Computed values

## CoRuGaAl (F-43m)
r2SCAN results
number of electrons in occupied 4p states per Ga atom: 2.2
occupied Ga 4p band centre relative to EF: -4.20 eV
number of electrons in occupied 3p states per Al atom: 2.1
occupied Al 3p band centre relative to EF: -4.18 eV

## C11H16Ag4I4N4 (P2/c)
r²SCAN + spin-orbit coupling results
valence-band spin splitting: 0.00 meV
linear spin-splitting coefficient for holes: 0.00 eV Å
spin splitting of the conduction band: 0.00 meV
spin-splitting parameter α of the conduction band: 0.00 eV Å

## HfNb2 (I4/mmm)
r2SCAN results
formation energy per atom: 0.04 eV/atom

## HfZrTiNi2Pd2As4 (Pm)
r2SCAN results
ρλ figure of merit along the worst transport axis: 252 ×10⁻¹⁶ Ω m²

## Li2(OH)Cl (Pnma)
r2SCAN results
average volume per atom: 14.7 A^3/atom

## NaMg2(SeO3)2(OH) (Pnma)
r2SCAN results
average Na Bader charge: 0.89 e
average Mg Bader charge: 1.77 e
average H Bader charge: 0.59 e
average Se Bader charge: 2.05 e
average O Bader charge: -1.30 e

## NdCdPO (R-3m)
HSE06 results
remark: 4f levels left out
calculated direct band gap: 2.02 eV

## Pt5Ag7 (Pm)
r2SCAN results
plasma frequency ωp: 5.08 eV
rms band velocity at the Fermi level: 6.39 ×10⁵ m/s
bulk resistivity × electron mean free path: 13.1 ×10⁻¹⁶ Ω m²
plasma frequency along the direction where it is lowest: 4.12 eV
largest principal plasma frequency: 6.20 eV
ρλ product along the best axis: 8.68 ×10⁻¹⁶ Ω m²

## La2PdPtZn (P21/m)
r2SCAN results
number of electrons in occupied 5d states per Pt atom: 8.9
occupied Pt 5d band centre relative to EF: -3.63 eV
number of electrons in occupied 3d states per Zn atom: 10
occupied Zn 3d band centre relative to EF: -7.32 eV

## Zr3FeCo8 (R3m)
r2SCAN results
average Bader volume per Zr atom: 13.4 Å³
average Bader volume per Fe atom: 13.5 Å³
average Bader volume per Co atom: 13.4 Å³

## CaY3Co (Pm-3m)
r2SCAN results
magnetic moment: 0.00 μB/atom

## BaAl2Br8 (P2/c)
HSE06 results
calculated VBM–CBM gap: 5.46 eV

## Ba2MnRuO6 (I4/mmm)
r²SCAN+U results
distance between the nearest manganese and oxygen atoms: 1.94 angstrom
distance between the nearest ruthenium and oxygen atoms: 1.95 angstrom
distance between the nearest barium and oxygen atoms: 2.77 angstrom

## RbTlCdI4 (P21/m)
r²SCAN+rVV10 results
occupied Cd 4d band center relative to the valence band maximum: -7.66 eV
number of electrons in occupied 5p states per I atom: 5.5
occupied I 5p band center relative to the valence band maximum: -1.13 eV

## SrV6O11 (Cc)
r²SCAN+U results
hole effective mass along a: 3.9 m_e
hole effective mass along [010]: 18 m_e
hole effective mass along c: 32 m_e

## CuGe3As4 (Pmn21)
r2SCAN results
DOS at the Fermi level: 0.17 per eV per atom